Computed values

* Mg transport along the coincidence interface of Cu(111) with α-Al₂O₃(0001), Al-terminated, periodic interface cell with 13:4 surface cells, 13.9° between the lattices, Al₂O₃ strain -4.2% × -4.2%: RPBE (remark: the same calculation in r2SCAN missed its lab check; an idealized interface; metastable, as the host can rebuild around the defect; the cell's two interfaces act on each other across the thin layer) vacancy-mediated migration barrier of substitutional Mg on Cu sites along [1̄01], as an Mg–vacancy pair 1.46 eV, vacancy-mediated migration barrier of substitutional Mg on Cu sites along [12̄1], as an Mg–vacancy pair 1.46 eV, Mg interstitial(cy) migration barrier along [1̄01] 1.17 eV, Mg interstitial(cy) migration barrier along [12̄1] 1.17 eV